Computed values

According to DD-RSH-CAM, an As monovacancy (V_{As}) in Na3Cd2AsO6 (space group C2/m) (remark: further charges may be stable) has a charge-state transition level (0/+) referenced to the VBM of 2.14 eV, a charge-state transition level (0/+) under the CBM of 2.44 eV, a charge-state transition level (-/0) referenced to the VBM of 2.80 eV, a charge-state transition level (-/0) under the CBM of 1.77 eV, a charge-state transition level (2-/-) referenced to the VBM of 3.40 eV and a charge-state transition level (2-/-) under the CBM of 1.17 eV.